First-principles data

## cesium nickel aluminum telluride CsNi32Al22Te2 (space group P4/mmm)
r²SCAN results
mean surface energy of the equilibrium shape: 0.62 J/m²
share of the equilibrium shape on its main form of face: 75 %
flatness of the equilibrium shape: 5.8
elongation of the equilibrium shape: 1
sphericity of the equilibrium shape: 0.56
formation energy of a 5 nm particle: -0.466 eV per atom

## ZnTiN2 (space group Cm), (010) surface
r²SCAN+rVV10 results
surface energy: 1.63 J/m²

## Cu4La4O4S3Se (space group P4mm), (113) surface
r²SCAN results
surface energy: 0.78 J/m²

## Y2OsRh intermetallic (space group Fm-3m), (311) surface
r²SCAN results
work function: 3.16 eV

## Sb3Sc7Te6 (space group P-31m)
r²SCAN+rVV10 results
density: 5.37 g/cm³
energy above competing phases: 6 meV/atom
cohesive energy: 4.63 eV/atom
states at Fermi level: 0.11 per eV per atom

## cesium yttrium oxide CsYO2 (space group P63/mmc)
r²SCAN+rVV10 results
density: 5.79 g/cm³
energy above competing phases: -61 meV/atom
cohesive energy: 5.68 eV/atom

## cristobalite-type BAsO4 (space group I-4), (100) surface
r²SCAN+rVV10 results
semilocal ionisation energy: 10.35 eV
semilocal electron affinity: 4.86 eV

## LiTa3Os4 intermetallic (space group I4/mmm), (112) surface
r²SCAN results
work function: 4.12 eV

## barium oxide Ba38O39 (space group I4/m)
r²SCAN results
shear modulus: 30 GPa
Young's modulus: 79 GPa

## bismuth sulfide (space group P63mc)
r²SCAN+rVV10 results
net moment: 0.00 μB per atom

## cobalt nickel gallium germanide CoNi3GaGe3 (space group Pmn21)
r²SCAN results
remark: the magnetic order is undecided
largest atomic moment: 0.46 μB
magnetisation: 0.04 T
size of the spin polarisation at Fermi level: 14 %
lead of parallel spins over the best other order: 0.0 meV per magnetic atom

## magnesium cadmium tin arsenide MgCdSn2As4 (space group I-4)
DD-r²SCANH with spin-orbit coupling results
computed band gap: 0.78 eV

## Rb2CdO2 (space group Pbcn)
r²SCAN results
shear modulus: 14 GPa
Young's modulus: 38 GPa

## H3La2N (space group I-42d)
HSE06 results
computed band gap: 2.68 eV

## C27Ca26Se9Zr (space group P-6m2), (11-20) surface
r²SCAN results
surface energy: 0.89 J/m²

## platinum bismuth selenide Pt3Bi5Se (space group P31m)
r²SCAN+D4 results
net moment: 0.00 μB per atom